Calculations on Fe-B-Co glass (24 at.% B and 18 at.% Co, balance Fe) with DFT-r2SCAN (remark: a learned potential made the glass; this method failed its lab check) yield a vibrational thermal conductivity κ_vib (300 K) of 0.89 W/m-K.